Computed values

With DFT (r2SCAN), we obtain for GaIn$_2$AuO$_5$ (C2/m, monoclinic) a density of 7.84 g/cm³, an energy above competing phases of 54 meV/atom and a cohesive energy of 4.38 eV/atom.

Calculations on Fe$_{10}$O$_{13}$(OH)$_4$·4H$_2$O (C2, monoclinic) with r²SCAN+U yield a density of 4.18 g/cm³ and an energy above competing phases of 57 meV/atom.

With DFT (r2SCAN), we obtain for Cr$_7$Ge (P2$_1$/m, monoclinic) a net magnetic moment of 0.00 μB per atom.

With DFT (r2SCAN), we obtain for Cu$_2$Mn (Pmma, orthorhombic) a shear modulus of 53 GPa and a Young's modulus of 141 GPa.